Simulation summary

rev-vdW-DF2 predicts that orthorhombic MoW3S8 (Imm2, orthorhombic) has a volume per atom of 17.9 A^3/atom. PET-OMat-S (machine-learned potential) gives orthorhombic Cd4MgHgSe4Te2 (Pmm2, orthorhombic) (at a pressure of 4.5 GPa) a volume per atom of 28.9 A^3/atom. PET-OMAD-S (machine-learned potential) predicts that gamma-Cu9In4 (at a pressure of 2.5 GPa) has a volume per atom of 14.0 A^3/atom. PET-OMAD-S (machine-learned potential) gives hexagonal HfSiC2 (P63mc, hexagonal) a volume per atom of 13.0 A^3/atom. r2SCAN gives tetragonal Pt5Cu (P4/mmm, tetragonal) a volume per atom of 14.7 A^3/atom. PET-OMat-S (machine-learned potential) gives cubic Ir3CuN (Pm-3m, cubic) a volume per atom of 13.3 A^3/atom. HSE06 gives Ba5AuZn4 (P4/mmm) a volume per atom of 34.6 A^3/atom. vdW-DF-C09 predicts that monoclinic Ti2PtSe6 (C2/m, monoclinic) (at a pressure of 6 GPa) has a volume per atom of 19.7 A^3/atom. rev-vdW-DF2 gives trigonal V3Se4Te2 (P3m1, trigonal) (spins antiparallel between neighbouring (11-20) planes) (remark: doubtful: the cells may differ in a second way, such as a distortion that only some of them made, so their differences needn't come from the stated change) a volume per atom of 21.2 A^3/atom. PBEsol gives Mg4Sn3GeN8 (P1) a volume per atom of 13.4 A^3/atom. r2SCAN predicts that orthorhombic CsCoS2 (Immm, orthorhombic) (-1.5% biaxial strain parallel to (100)) has a volume per atom of 28.6 A^3/atom. r2SCAN predicts that half-Heusler TaIrGe has a volume per atom of 17.9 A^3/atom. PET-MAD-S 1.6 (machine-learned potential) gives trigonal ditantalum nitride (P-31m, trigonal) (+1.2% axial strain in the [1-100] direction) a volume per atom of 13.4 A^3/atom. MACE-MPA-0 (machine-learned potential) gives cubic TiGe (P213, cubic) a volume per atom of 16.0 A^3/atom. PBEsol gives orthorhombic Ti3MoSi4 (Pmmm, orthorhombic) (+3% biaxial strain parallel to (001)) a volume per atom of 14.6 A^3/atom. PBEsol predicts that trigonal Pd2AuAgSn4 (P-3m1, trigonal) has a volume per atom of 21.0 A^3/atom.